Mg3Y2Co2 (space group Cmmm) by BEEF-vdW -> calculated band gap 0.0 eV
C8H8Br4 (space group P21/c), +2.25% biaxial strain in the (001) plane, other dimensions held by r²SCAN+D3(BJ) -> hole effective mass m_h* harmonically averaged over directions 1.645 mₑ, elastic strain energy 0.945 meV per atom, average in-plane stress (tensile positive) 0.478 GPa
FeIr2Zn (space group R-3m, rhombohedral), spins parallel by DFT (PBEsol) -> V/N 13 Å³ per atom
LaYSi2O7 (space group C2/c), C2 order with 33% unlike pairs by r2SCAN meta-GGA -> V/N 14 Å³ per atom
PbZnS2 (space group P4/mmm, tetragonal) by SOGGA (remark: without LO-TO splitting) -> ω_max(Γ) 245 cm-1
Al5N3As2 (space group R3m, rhombohedral) by r2SCAN meta-GGA -> mass per unit volume 3.670 g/cm³, mean distance to the closest neighbouring atom 2.077 angstrom, lattice parameter a 3.159 angstrom, c-axis length 51.32 angstrom, average Al-site bond length (first coordination sphere) 2.133 angstrom
SrPbCu2As2 (space group P-3m1, trigonal), on the lattice of SrCaCu2As2 by WC -> average DOS within approximately ±0.2 eV of the Fermi level 0.167 states/eV per atom
Co3GeSi (space group Cmcm, orthorhombic) by DFT (PBEsol) -> average DOS within approximately ±0.2 eV of the Fermi level 0.583 states/eV per atom, spin polarization P close to the Fermi level -7.37 %, largest atomic spin magnetic moment 0.606 μ_B
NbPd (space group P4/mmm) by DFT-LDA -> formation energy -0.4 eV atom⁻¹
CuIn4 (space group Im-3m, cubic) by r2SCAN meta-GGA -> mass per unit volume 7.182 g/cm³, mean distance to the closest neighbouring atom 2.698 angstrom, lattice parameter a 6.230 angstrom, average Cu-site bond length (8 nearest neighbors) 2.698 angstrom
Be2Mg3Se2Te3 (space group R3m, rhombohedral), +1% biaxial strain in the (0001) plane by HSE06 hybrid DFT -> calculated minimum direct energy gap 2.298 eV, hole effective mass m_h* harmonically averaged over directions 0.478 mₑ, elastic strain energy 1.386 meV per atom, average in-plane stress (tensile positive) 0.840 GPa
Nb4Ru3PtSi8 (space group I-42m, tetragonal) by DFT (PBEsol) -> formation energy -0.5 eV atom⁻¹